Computed values

DD-PBE0 run on LiMgSeCl in R3m finished: computed minimum direct band gap = 5.045 eV